Formula; Symmetry; System; Functional; Remark; Substitution energy E_sub [eV]
V5S4; No. 87; I_S defect, sublattice concentration 1/12; rev-vdW-DF2; doubtful: it includes the strain energy of another functional's geometry; 3.0
BaPd3Ga4; P4/mmm; Al substituting for Ga, 1 in 16; r2SCAN+SOC; doubtful: it includes the strain energy of another functional's geometry; -0.2
Ca2RuIr3Si4; No. 115; Pd_Ru defect, sublattice concentration 1/4; MS0; doubtful: it includes the strain energy of another functional's geometry; -0.5
YIn2SnSe4; P2/m; Sb substituting for Sn, 1 in 4; DFT (PBEsol); -; 0.4
Zr5In; P-62m; Pb substituting for In, 1 in 6; r2SCAN meta-GGA; -; 0.3
trirutile-type magnesium tantalate; -; Pt_Mg defect, sublattice concentration 1/4; r2SCAN+rVV10; -; 7.4
In7P6As; No. 44; Ge_P defect (site 3 of 3), sublattice concentration 1/12; r2SCAN+rVV10; -; 1.6
rhombohedral BiAlO3; No. 161; Ag_Al defect, sublattice concentration 1/8; BEEF-vdW; doubtful: it includes the strain energy of another functional's geometry; 9.2
lead(II,IV) oxide; No. 135; Zr_Pb defect (6-fold site), sublattice concentration 1/12; HSE06 hybrid DFT; -; -7.9
chalcopyrite magnesium germanium phosphide; -; Pt_Ge defect, sublattice concentration 1/8; SCAN; doubtful: it includes the strain energy of another functional's geometry; 1.1
CrB-type nickel monoboride; -; As_Ni defect, sublattice concentration 1/12; MS-B86bl; doubtful: it includes the strain energy of another functional's geometry; 4.8
ilmenite-type zinc metastannate; No. 148; Na_Zn defect, sublattice concentration 1/8; HSE06 hybrid DFT; doubtful: it includes the strain energy of another functional's geometry; 2.6
CsCl-type PdIn; -; W_In defect, sublattice concentration 1/16; r2SCAN meta-GGA; -; 3.3
aluminum diboride; No. 191; Sn_Al defect, sublattice concentration 1/8; r2SCAN+D3(BJ); -; 3.9
Zr5Te6; No. 164; Ti_Zr defect (site 4 of 4), sublattice concentration 1/15; SOGGA; -; 0.5
RhCo8S8; No. 139; N_S defect (5-fold site), sublattice concentration 1/16; r2SCAN meta-GGA; -; 2.6
TlCuHfS3; No. 63; Bi_Hf defect, sublattice concentration 1/6; SevenNet-l3i5 (machine-learned potential); -; 4.3
TiNb3C2As2; No. 156; Zr_Ti defect, sublattice concentration 1/4; PET-OMat-S (machine-learned potential); -; 0.0
Ti3Nb13; No. 38; Mo_Ti defect (next to 12 Nb and 2 Ti), sublattice concentration 1/6; r2SCAN meta-GGA; -; -0.4
Zr2V3Al; No. 166; Sn_Al defect, sublattice concentration 1/4; DFT (PBEsol); -; -0.2
AlAsSiS; -; Ga_Al defect in a sheet, sublattice concentration 1/12; DFT-LDA; doubtful: it includes the strain energy of another functional's geometry; 0.5
Sc6IrTe2; No. 157; Sn_Ir defect, sublattice concentration 1/6; PET-OMat-S (machine-learned potential); -; 1.1
Pb7HgTe8; Pmmm; Se substituting for Te (site 1 of 5), 1 in 16; r2SCAN meta-GGA; -; -0.3
Na2TlSbI6; R3; Mg substituting for Na (site 1 of 2), 1 in 8; r2SCAN meta-GGA; -; 1.4
NbSiSe; P4/nmm; Zn substituting for Si, 1 in 8; rev-vdW-DF2; doubtful: it includes the strain energy of another functional's geometry; 0.7
half-Heusler VRuSb; -; Os_Ru defect, sublattice concentration 1/8; DFT-LDA; doubtful: it includes the strain energy of another functional's geometry; 0.5
Y3Pd12In; P4/mmm; Ta substituting for Y (site 2 of 2), 1 in 6; SG4; doubtful: it includes the strain energy of another functional's geometry; 0.7
Cu2ZnSiS2Se2; No. 42; Ga_Si defect, sublattice concentration 1/4; HSE06 hybrid DFT; doubtful: it includes the strain energy of another functional's geometry; 0.4
KAg2AlF6; No. 148; Hg_Al defect, sublattice concentration 1/4; r2SCAN meta-GGA; -; 10.0
RbIn5S8; No. 12; Se_S defect (site 4 of 4), sublattice concentration 1/16; HSE06 hybrid DFT; doubtful: it includes the strain energy of another functional's geometry; 0.1
Sr2AuZn4Sn3; C222; Cd substituting for Zn (site 2 of 3), 1 in 12; rev-vdW-DF2; doubtful: it includes the strain energy of another functional's geometry; 0.1
InAl3P2As2; P1; Si substituting for P (next to 3 Al and 1 In), 1 in 12; BEEF-vdW; doubtful: it includes the strain energy of another functional's geometry; 2.0